Computed values

Compound & System & Method & H–N bond length at the defect [Å] & H···A distance (A = nearest acceptor faced by the defect H, here N) [Å] & net spin magnetic moment [Bohr magnetons] \\
\hline
w-AlN & Va_Al–H_i center, charge -1, C1 but nearly Cs symmetry & r2SCAN & 1.031 & 2.494 & 1 \\